{"formula": "C4BiSbO6", "sg": "Cm, #8", "xc": "rVV10", "cell volume per atom [Å3/atom]": 13.8}
{"formula": "RuPt2", "sg": "P-3m1", "xc": "HSE06", "cell volume per atom [Å3/atom]": 14.5}
{"formula": "Pt4Ni6LiAu", "sg": "I4/mmm, #139", "xc": "HSE12s", "remark": "doubtful", "cell volume per atom [Å3/atom]": 14.0}
{"formula": "ordered Ba2Zn0.5Cd0.5", "sg": "Cmmm, #65", "xc": "HSE06", "cell volume per atom [Å3/atom]": 46.6}
{"formula": "Ge2TeSe4S2", "sg": "C2", "xc": "LDA", "cell volume per atom [Å3/atom]": 22.4}
{"formula": "Na2PtS2", "sg": "Immm, #71", "xc": "HSE12s+SOC", "cell volume per atom [Å3/atom]": 20.0}
{"formula": "LiZrIrSn", "sg": "F-43m, #216", "xc": "r²SCAN", "cell volume per atom [Å3/atom]": 16.8}
{"formula": "Au2SnBi2", "sg": "P21/m", "xc": "SG4", "cell volume per atom [Å3/atom]": 25.7}
{"formula": "RbKAuP", "sg": "P21/m", "xc": "r²SCAN", "cell volume per atom [Å3/atom]": 29.7}
{"formula": "Mo6AlSn", "sg": "Pm-3, #200", "xc": "HSE06", "cell volume per atom [Å3/atom]": 15.7}
{"formula": "Rb3AgBr2", "sg": "I4/mmm", "xc": "r²SCAN", "cell volume per atom [Å3/atom]": 43.3}
{"formula": "AgCu6Ge", "sg": "P-6m2, #187", "xc": "r2SCAN+rVV10", "cell volume per atom [Å3/atom]": 12.5}